Simulation summary

compound & space group & case & theory & remark & result & measured \\
\hline
tetragonal Nb$_{2}$Si$_{3}$C$_{5}$ & #119 & -3.6% biaxial strain in the (001) plane & SCAN & - & density of states within about 0.2 eV of the Fermi level 0.255 states/eV per atom & - \\
AlGaTeSSe & Pc & +2.25% shear strain between [100] and [010] & DFT (r2SCAN) & - & hole mass (harmonic mean over directions) 0.565 m_e; energy relative to the unstrained cell 1.178 meV/atom; shear stress 0.583 GPa & - \\
C6H4F8N2O6 & P-1 & +1.6% biaxial strain in the (100) plane, other dimensions held & HSE06+D3 & - & theoretical smallest direct gap 6.414 eV; energy relative to the unstrained cell -0.366 meV/atom; mean in-plane stress, positive in tension 0.434 GPa & - \\
hexagonal Bi$_{2}$ZnHf$_{6}$ & #189 & - & DFT (r2SCAN) & - & volume 21.8 Å³/atom & - \\
trigonal ZnLiNaTe$_{2}$ & #156 & -1.5% biaxial strain in the (0001) plane & DFT-PBEsol & - & hole mass (harmonic mean over directions) 0.375 m_e; energy relative to the unstrained cell 2.859 meV/atom; mean in-plane stress, positive in tension -1.116 GPa & - \\
tetragonal GaAgTe$_{2}$ & #122 & - & DFT (r2SCAN) & - & formation energy -0.34 eV/atom & formation enthalpy = -140.2 kJ/mol \\
orthorhombic Ni$_{2}$CoTa & #38 & +3% biaxial strain in the (001) plane, other dimensions held & LDA (VWN) & - & density of states within about 0.2 eV of the Fermi level 0.460 states/eV per atom & - \\
tetragonal AlNi$_{2}$Mg & #123 & - & MACE-MPA-0 (machine-learned potential) & - & lowest optical phonon at the zone centre (negative if imaginary) 142.7 cm⁻¹ & - \\
trigonal InSiTe$_{3}$ & #162 & +1% biaxial strain in the (0001) plane & HSE06+D3 & - & lattice constant a 7.120 Å; lattice constant c 7.253 Å; density 5.483 g/cm³; mean distance to the nearest neighbour 2.569 Å; shortest distance from Te to its first shell of neighbours 2.509 Å; longest distance from Te to its first shell of neighbours 2.509 Å & - \\
C6H6N2O4S & Cc & +1.5% shear strain between [001] and [010] & r2SCAN+D3(BJ) & doubtful & hole mass (harmonic mean over directions) 2.852 m_e & - \\
orthorhombic NaP$_{3}$O$_{4}$Br$_{2}$ & #38 & - & DFT (r2SCAN) & - & volume 14.8 Å³/atom & - \\
orthorhombic CdEu & #62 & - & HSE12s & doubtful: it relaxed to a cell whose proportions differ from the given one's by over 8% & density of states within about 0.4 eV of the Fermi level 0.738 states/eV per atom; spin polarisation near the Fermi level 11.29 %; largest spin moment on one atom 7.120 μB & - \\